Calculations on NbSSe in P-3m1, no. 164 with DFT (r2SCAN) (remark: doubtful) yield a DOS within ~0.4 eV of E_F of 0.680 states/eV per atom.

With DFT (PBE), we obtain for a Sb dopant on a S site (site 1 of 5) in Cd2Zn3S5 in R3m, no. 160 (20% Sb) (remark: doubtful) a total spin magnetic moment of the cell of 0.224 μB and a maximum local spin moment of 0.091 μB.

With LDA+U, we obtain for ZrSnO4 in I41/amd a calculated energy gap of 2.5 eV.

With PBE+D3+U, we obtain for an atomically thin sheet of CuSn3O4 in Pmm2, no. 25 (2 layers) (remark: doubtful) a vacuum work function of 4.7 eV.

With HSE06@PBE, we obtain for a (100)-oriented hafnium oxide surface in Pca21, no. 29 (10.5 Å film) a calculated energy gap of 6.0 eV. In the lab, bulk HfO2 (monoclinic, P21/c) shows a band gap of 5.7 eV.

Calculations on a neutral Si vacancy in SnSiO4 in Cmmm, no. 65 (24-atom cell) with DFT (PBEsol) yield a total spin magnetic moment of the cell of 3.969 μB and a maximum local spin moment of 0.488 μB.

With DFT (PBE), we obtain for CuAgAl2S2Se2 in P1 an Ag–neighbour distance averaged over the 4 closest atoms of 2.589 angstrom.

Calculations on HfTiS2Se2 in Pm with DFT (PBEsol) (remark: doubtful: it includes the strain energy of another functional's geometry) yield a formation energy from the elements of -1.4 eV per atom.

Calculations on a Ge dopant on a Si site in C40 vanadium disilicide in P6222, no. 180 (16.7% Ge) with DFT (PBEsol) yield a DOS within ~0.4 eV of E_F of 0.473 states/eV per atom.

Calculations on a (11-20)-oriented Ga3P2As surface in P3m1, no. 156 (3.9 Å film) with DFT (PBE) (remark: doubtful: it includes the strain energy of another functional's geometry) yield a specific surface energy of 0.5 J m⁻².

Calculations on In5GaN3As3 in P31m, no. 157 with DFT (LDA) yield an elastic stiffness c33 of 166.1 GPa, an elastic stiffness c44 of 23.46 GPa, a Hill-averaged Poisson ratio of 0.356 and a Vickers hardness predicted by an empirical model of 3.981 GPa.

With DFT (PBEsol), we obtain for Mn3Fe3GaAs in P-4m2, no. 115 a unit cell dimension a of 3.589 angstrom, a cell length c of 7.229 angstrom, a density of 8.507 g/cm^3, a ⟨d_NN⟩ of 2.536 angstrom and an As–neighbour distance averaged over the 12 closest atoms of 2.539 angstrom.

Calculations on a Ni dopant on a Co site in Fe3Co in Pmma, no. 51 (25% Ni) with DFT (PBE) yield a DOS within ~0.4 eV of E_F of 0.738 states/eV per atom, a spin polarization P close to the Fermi level of -21.08 %, a total spin magnetic moment of the cell of 36.3 μB and a maximum local spin moment of 2.731 μB.

Calculations on a neutral Si vacancy (site 1 of 2) in SnSi3O8 in Immm, no. 71 (48-atom cell, from the pure elements) with AM05 (remark: doubtful: it includes the strain energy of another functional's geometry) yield a defect formation energy of 13.1 eV.

Calculations on a Sb dopant on a Se site (next to 3 Hf) in HfSnS2Se2 in P3m1, no. 156 (25% Sb) with DFT (LDA) yield a calculated HOMO-LUMO energy gap ΔE_HL of 0.000 eV.

With DFT (PBE), we obtain for the (110) surface of ZrPtSi in F-43m (10.7 Å film) (remark: doubtful: it includes the strain energy of another functional's geometry) a specific surface energy of 2.0 J m⁻².